Simulation summary

| Compound | Space group | Method | Remark | Formation energy [eV per atom] |
|---|---|---|---|---|
| Pd3CuAu2In6 intermetallic | R-3, rhombohedral | OFR2 | - | -0.33 |
| Mg2CdZn2Te5 | Imm2 | DFT (r2SCAN) | - | -0.74 |
| barium magnesium oxide (BaMg2O3) | Immm, orthorhombic | DFT (r2SCAN) | - | -2.92 |
| VCo2 intermetallic | Immm, orthorhombic | RPA@PBEsol | doubtful: it includes the strain energy of another functional's geometry | -0.03 |
| barium zirconium tin oxide (Ba2ZrSnO6) | Fm-3m, cubic | r2SCAN+D3(BJ)-ATM | - | -3.11 |
| K2TiRuO6 | Fm-3m | DFT (r2SCAN) | - | -1.99 |
| AgCs3MoO8W | P3m1, trigonal | DFT (r2SCAN) | - | -2.08 |
| BaSr3Pd | Pm-3m | TPSS | - | -0.22 |
| sodium lanthanum osmium hydride (NaLaOsH6) | F-43m, cubic | r2SCAN+rVV10+SOC | - | -0.59 |
| ruthenium rhodium phosphide (RuRhP) | F-43m, cubic | DFT-LDA | - | -0.56 |
| ordered Ti0.5Hf0.5S2 | P-6m2, hexagonal | MS-B86bl | doubtful: it includes the strain energy of another functional's geometry | -1.19 |
| ordered In0.5Ga0.5P0.5As0.5 | P3m1, trigonal | WC | doubtful: it includes the strain energy of another functional's geometry | -0.24 |